First-principles data

## N2H3I3 (P21/m), neutral iodine vacancy (V_I) (site 2 of 3), supercell size: 32 atoms
rev-vdW-DF2 results
net spin magnetisation per cell: 0.999 μB
highest spin magnetic moment among all atomic sites: 0.417 μB

## SrNi2Ge (R-3m), (10-10) surface, 9.4 Å film
HISS results
work function: 3.35 eV

## NiFeK2Cl6 (C2)
PBEsol results
remark: doubtful: the cell and its end members may not have kept one structure
enthalpy of mixing ΔH_mix from the C2/m end members KFeCl3 and KNiCl3: -14.84 meV/atom

## SnGaMn, (001) film, thickness ≈ 12 Å, Ge substituted for the outermost Sn
PBEsol results
work function: 4.62 eV

## Al7Ag4Ca3 (P-1), neutral calcium vacancy (V_Ca) (17-fold site), supercell size: 28 atoms
r2SCAN results
average outward breathing displacement of the defect's nearest neighbours: -0.036 angstrom
maximum host-atom displacement: 0.136 angstrom

## (110) Zn3CrZr4 surface (P4/mmm), film 4.6 angstroms in thickness
HISS results
density of electronic states g(E) within roughly 0.2 eV on either side of the Fermi level: 0.398 states/eV per atom
spin polarisation near the Fermi level: 22.40 %
highest spin magnetic moment among all atomic sites: 3.309 μB

## (101) CuTbSb2 surface (P4/nmm), film 7.8 angstroms in thickness
PBEsol results
E_surf: 0.88 J/m^2

## Ni7Hf3 (P-1)
AM05 results
density of electronic states g(E) within roughly 0.4 eV on either side of the Fermi level: 0.685 states/eV per atom

## Sn2Si5C (Pm), neutral Sn-on-Si antisite (site 4 of 5), 32-atom cell, from the pure elements
HSE06 results
remark: doubtful: it includes the strain energy of another functional's geometry
E_form: -0.73 eV

## NiSe5SF2 (P1)
PET-MAD-S 1.6 (machine-learned potential) results
remark: doubtful: it includes the strain energy of another functional's geometry
enthalpy of mixing ΔH_mix from the P-1 end members NiS6F2 and NiSe6F2: 9.049 meV/atom

## (10-11) Co3Rh2 surface (R-3m), film 8.9 angstroms in thickness
PBEsol results
work function: 4.70 eV

## Ti3SiCN (P-3m1), neutral B interstitial, 48-atom cell
r2SCAN results
maximum host-atom displacement: 0.254 angstrom

## (11-20) AlZnNi4Zr2 surface (P-3m1), film 10.1 angstroms in thickness
r2SCAN results
density of electronic states g(E) within roughly 0.2 eV on either side of the Fermi level: 0.676 states/eV per atom

## HfScP2 (I41/amd)
LDA results
remark: doubtful: it includes the strain energy of another functional's geometry
E_f: -1.52 eV/atom

## (010) Mo3W2Ta3 surface (Immm), film 4.5 angstroms in thickness
LDA results
work function: 4.52 eV

## Mn5Si3-type pentatitanium trisilicide, substitutional indium on the titanium site (In_Ti) (15-fold site), site fraction 1/20
TM results
remark: doubtful: it includes the strain energy of another functional's geometry
ΔE_sub: 1.77 eV

## Sc2Ni6Si (P-3m1), (0001) surface, 10.6 Å film
HSE06 results
calculated band gap: 0.00 eV

## ScGe2 (scandium digermanide) (Cmcm), (001) surface plane, film 7.6 angstroms in thickness
PBEsol results
work function: 4.17 eV

## In8Te3Se3S2 (Pm)
r²SCAN+D3(BJ) results
unit cell dimension a: 7.084 angstrom
lattice constant b: 4.101 angstrom
cell parameter along the c axis: 17.32 angstrom

## (010) Ti5ZrC6 surface (C2/m), film 9.3 angstroms in thickness
HSE06 results
remark: doubtful: it includes the strain energy of another functional's geometry
E_surf: 3.96 J/m^2

## CuAgBaSb2, (100) film, roughly 7 angstroms thick, using the ordered phase's crystallographic axes, outermost copper atoms replaced by gold
HSE06 results
density of electronic states g(E) within roughly 0.2 eV on either side of the Fermi level: 0.311 states/eV per atom

## Pd2AuSn4 (R-3m), (10-11) surface, 11.2 Å film
PET-OMat-S (machine-learned potential) results
E_surf: 0.53 J/m^2

## Pd2Te3 (R-3c), (10-11) surface, 8.6 Å film
PBEsol results
density of electronic states g(E) within roughly 0.2 eV on either side of the Fermi level: 0.557 states/eV per atom

## (110) AlPt2Co3 surface (P4/mmm), film 7.6 angstroms in thickness
r²SCAN+rVV10 results
net magnetization: 1.00 μB per atom